When cubic Ba<sub>2</sub>UNiO<sub>6</sub> [Fm-3m, cubic] is calculated with r²SCAN, the net magnetic moment μ is 0.2 μB per atom. When the tetragonal VCo<sub>3</sub>Ni<sub>4</sub>(100) surface [I4/mmm, tetragonal] (3.4-Å-thick slab) is calculated with GGA-PBEsol, the net magnetic moment μ is 0.6 μB per atom. When the cubic Fe<sub>2</sub>CoAl(110) surface [F-43m, cubic] (6.0-Å-thick slab) is calculated with GGA-PBEsol, the net magnetic moment μ is 1.4 μB per atom. We ran GGA-PBEsol on the monoclinic MgSnFeF<sub>6</sub>(100) surface [C2, monoclinic] (10.5-Å-thick slab) and found that its net magnetic moment μ is 0.4 μB per atom. When tetragonal CrIr<sub>2</sub>Rh [I4/mmm, tetragonal] is calculated with OFR2, the net magnetic moment μ is 0.3 μB per atom. We ran HSE06 on CoAu2AgIn [P3m1] and found that its net magnetic moment μ is 0.4 μB per atom. We ran rVV10 on CoFeTe4 [P2/m] and found that its net magnetic moment μ is 0.2 μB per atom. When the tetragonal MnGa<sub>3</sub>(100) surface [P4<sub>2</sub>/mnm, tetragonal] (9.2-Å-thick slab) is calculated with r²SCAN, the net magnetic moment μ is 0.7 μB per atom. We ran HSE06 on Fe5Si [Cmmm] and found that its net magnetic moment μ is 2.2 μB per atom. When monoclinic MnTa<sub>2</sub>S<sub>6</sub> [C2/m, monoclinic] is calculated with SOGGA, the net magnetic moment μ is 0.1 μB per atom. We ran HISS on the tetragonal LaPdMnGe<sub>2</sub>(100) surface [I-4m2, tetragonal] (6.4-Å-thick slab) and found that its net magnetic moment μ is 0.9 μB per atom. When monoclinic ZrCrTa<sub>2</sub>C<sub>4</sub> [C2/m, monoclinic] is calculated with HSE06, the net magnetic moment μ is 0.3 μB per atom.